DFT results

the second transition state in the aqueous cleavage of the Si-Si bond of SiH(SiH3)(OH)-SiH3 (a cluster model of silicon) by water, 3 further explicit waters, in pure water, associative path; at this point: Si-Si breaks by B3LYP-D4/C-PCM => Si-Si bond distance (bond to the leaving group) 3.360 angstrom, absolute value of the imaginary frequency 63 cm-1
InGaZnO4 in a low-density amorphous state at 5.24 g/cm³, O atom (bonded to 2 In and 1 Ga; 2.86 Å from the defect) at interstitial H (charge -1; as a hydroxyl; nearest metals In at 2.6 Å, In at 2.6 Å, Ga at 2.7 Å, Ga at 2.8 Å and In at 2.8 Å) by LAK on r²SCAN geometries (remark: such values missed their lab check; a learned potential made the glass; metals trap two of the electrons, and in HSE06 such forms are almost never as stable as charge +1) => NQCC C_Q for ¹⁷O 3.73 MHz